Simulation summary

A W dopant on an In site next to the In vacancy in indium gallium zinc oxide (InGaZnO4) [P2/m] (ordered cation sublattice, most stable configuration taken separately for each charge state) was studied in r2SCAN meta-GGA (remark: the supercell may bias an open shell's anisotropy; not checked against measurements), where its slope of the formation energy with tensile biaxial strain in the (001) plane (charge +1, Fermi level at the valence band top) equals 211 meV/% and its slope of the formation energy with tensile strain under uniaxial stress along [100] (charge +1, Fermi level at the valence band top) equals 48 meV/%. A P dopant on an O site in sapphire (Al2O3) (global-minimum configuration found for each charge state) was studied in r2SCAN meta-GGA (remark: the supercell may bias an open shell's anisotropy; not checked against measurements), where its slope of the formation energy with tensile biaxial strain in the (001) plane (charge 0) equals -448 meV/%, its slope of the formation energy with tensile strain under uniaxial stress along [100] (charge 0, minimum over orientations) equals -177 meV/% and its slope of the formation energy with tensile strain under uniaxial stress along [100] (charge 0, maximum over orientations) equals -149 meV/%. Within DD-r2SCAN, an As dopant on a Si site next to the O vacancy in α-quartz SiO2 [P3_221] (global-minimum configuration found for each charge state) (remark: the supercell may bias an open shell's anisotropy; not checked against measurements) is found to have a slope of the formation energy with tensile biaxial strain in the (001) plane (charge 0) of 12 meV/%, a slope of the formation energy with tensile strain under uniaxial stress along [100] (charge 0, minimum over orientations) of -1 meV/% and a slope of the formation energy with tensile strain under uniaxial stress along [100] (charge 0, maximum over orientations) of 15 meV/%. A Tc dopant on a Zr site in monoclinic ZrO2 [P2_1/c] (global-minimum configuration found for each charge state) was studied in r2SCAN meta-GGA (remark: the supercell may bias an open shell's anisotropy; not checked against measurements), where its slope of the formation energy with tensile biaxial strain in the (001) plane (charge 0) equals 86 meV/% and its slope of the formation energy with tensile strain under uniaxial stress along [100] (charge 0) equals -1 meV/%. C on O's site next to C on O's site in monoclinic HfO2 [P21/c] (in its lowest form at each charge) was studied in DD-r2SCAN (remark: the supercell may bias an open shell's anisotropy; not checked against measurements), where its slope of the formation energy with tensile biaxial strain in the (001) plane (charge +1, Fermi level at the valence band top) equals -68 meV/% and its slope of the formation energy with tensile strain under uniaxial stress along [100] (charge +1, Fermi level at the valence band top) equals -42 meV/%. Within HSE06 hybrid DFT, a Cu dopant on an In site in bixbyite In2O3 (global-minimum configuration found for each charge state) (remark: the supercell may bias an open shell's anisotropy; not checked against measurements) is found to have a slope of the formation energy with tensile biaxial strain in the (001) plane (charge -1, Fermi level at the valence band top, minimum over orientations) of 14 meV/%, a slope of the formation energy with tensile biaxial strain in the (001) plane (charge -1, Fermi level at the valence band top, maximum over orientations) of 42 meV/%, a slope of the formation energy with tensile strain under uniaxial stress along [110] (charge -1, Fermi level at the valence band top, minimum over orientations) of -26 meV/% and a slope of the formation energy with tensile strain under uniaxial stress along [110] (charge -1, Fermi level at the valence band top, maximum over orientations) of 55 meV/%. Within DD-r2SCAN, N in an interstitial position in β-Ga2O3 (global-minimum configuration found for each charge state) (remark: the supercell may bias an open shell's anisotropy; not checked against measurements) is found to have a slope of the formation energy with tensile biaxial strain in the (001) plane (charge 0) of -164 meV/% and a slope of the formation energy with tensile strain under uniaxial stress along [100] (charge 0) of -10 meV/%. A nitrogen–silicon divacancy in sinoite (Si2N2O) (global-minimum configuration found for each charge state) was studied in DD-r2SCAN (remark: the supercell may bias an open shell's anisotropy; not checked against measurements), where its slope of the formation energy with tensile biaxial strain in the (001) plane (charge +1, Fermi level at the valence band top) equals 10 meV/% and its slope of the formation energy with tensile strain under uniaxial stress along [100] (charge +1, Fermi level at the valence band top) equals 6 meV/%. Within r2SCAN meta-GGA, a Ti dopant on a Si site in β-Si3N4 (global-minimum configuration found for each charge state) (remark: the supercell may bias an open shell's anisotropy; not checked against measurements) is found to have a slope of the formation energy with tensile biaxial strain in the (001) plane (charge -2, Fermi level at the valence band top) of -223 meV/%, a slope of the formation energy with tensile strain under uniaxial stress along [100] (charge -2, Fermi level at the valence band top, minimum over orientations) of -161 meV/% and a slope of the formation energy with tensile strain under uniaxial stress along [100] (charge -2, Fermi level at the valence band top, maximum over orientations) of -2 meV/%. A Mn dopant on an Y site in cubic Y2O3 [Ia-3] (global-minimum configuration found for each charge state) was studied in r2SCAN meta-GGA (remark: the supercell may bias an open shell's anisotropy; not checked against measurements), where its slope of the formation energy with tensile biaxial strain in the (001) plane (charge -1, Fermi level at the valence band top) equals 31 meV/%, its slope of the formation energy with tensile strain under uniaxial stress along [110] (charge -1, Fermi level at the valence band top, minimum over orientations) equals 0 meV/% and its slope of the formation energy with tensile strain under uniaxial stress along [110] (charge -1, Fermi level at the valence band top, maximum over orientations) equals 25 meV/%. A Pb dopant on a Mg site in periclase (MgO) (global-minimum configuration found for each charge state) was studied in HSE06 hybrid DFT (remark: the supercell may bias an open shell's anisotropy; not checked against measurements), where its slope of the formation energy with tensile biaxial strain in the (001) plane (charge +1, Fermi level at the valence band top) equals -221 meV/% and its slope of the formation energy with tensile strain under uniaxial stress along [110] (charge +1, Fermi level at the valence band top) equals -105 meV/%. Within r2SCAN meta-GGA, a Bi dopant on a Hf site in hafnon (HfSiO4) (global-minimum configuration found for each charge state) (remark: the supercell may bias an open shell's anisotropy; not checked against measurements) is found to have a slope of the formation energy with tensile biaxial strain in the (001) plane (charge 0) of -158 meV/% and a slope of the formation energy with tensile strain under uniaxial stress along [100] (charge 0) of -75 meV/%. Within DD-r2SCAN, Zn on Sn's site in rutile SnO2 [P42/mnm] (in its lowest form at each charge) (remark: the supercell may bias an open shell's anisotropy; not checked against measurements) is found to have a slope of the formation energy with tensile biaxial strain in the (001) plane (charge -1, Fermi level at the valence band top) of -73 meV/% and a slope of the formation energy with tensile strain under uniaxial stress along [100] (charge -1, Fermi level at the valence band top) of -14 meV/%. Within HSE06 hybrid DFT, a C dopant on a La site in A-La2O3 (global-minimum configuration found for each charge state) (remark: the same atoms are lower as another defect; the supercell may bias an open shell's anisotropy; not checked against measurements) is found to have a slope of the formation energy with tensile biaxial strain in the (001) plane (charge -3, Fermi level at the valence band top) of -231 meV/%, a slope of the formation energy with tensile strain under uniaxial stress along [100] (charge -3, Fermi level at the valence band top, minimum over orientations) of -84 meV/% and a slope of the formation energy with tensile strain under uniaxial stress along [100] (charge -3, Fermi level at the valence band top, maximum over orientations) of -6 meV/%.